DFT results

HfCoSi3 [Cmmm, No. 65] | r²SCAN | calculated density 7.32 g/cm³ | E_hull (compound itself excluded from the hull) 35 meV atom⁻¹ | atomisation energy per atom 5.57 eV per atom | density of states at the Fermi level 0.26 per eV per atom
LiCoMnO4 [Imma, No. 74] | r²SCAN | calculated density 4.76 g/cm³ | E_hull (compound itself excluded from the hull) -36 meV atom⁻¹ | atomisation energy per atom 4.91 eV per atom
Ti4SiN2 [Cmcm] | r²SCAN | calculated density 4.86 g/cm³ | E_hull (compound itself excluded from the hull) 49 meV atom⁻¹ | atomisation energy per atom 6.14 eV per atom | density of states at the Fermi level 0.51 per eV per atom
MnFe5Al4 [Pmmm, No. 47] | r²SCAN | calculated density 5.73 g/cm³ | E_hull (compound itself excluded from the hull) 81 meV atom⁻¹ | atomisation energy per atom 4.26 eV per atom | density of states at the Fermi level 0.47 per eV per atom
LiNi2Ir [Cmmm, No. 65] | r²SCAN | calculated density 11.23 g/cm³ | E_hull (compound itself excluded from the hull) 32 meV atom⁻¹ | atomisation energy per atom 4.61 eV per atom | density of states at the Fermi level 0.68 per eV per atom
KNiH3 [P63/mmc, No. 194] | r²SCAN | calculated density 2.68 g/cm³ | E_hull (compound itself excluded from the hull) -17 meV atom⁻¹ | atomisation energy per atom 2.77 eV per atom
Ti3Zn2N [P4132, No. 213] | r²SCAN | calculated density 6.02 g/cm³ | E_hull (compound itself excluded from the hull) 48 meV atom⁻¹ | atomisation energy per atom 4.47 eV per atom | density of states at the Fermi level 0.74 per eV per atom
ordered CdTe0.25S0.75 [Pmn21, No. 31] | r2SCAN+rVV10 | calculated density 5.15 g/cm³ | E_hull (compound itself excluded from the hull) 15 meV atom⁻¹ | atomisation energy per atom 2.83 eV per atom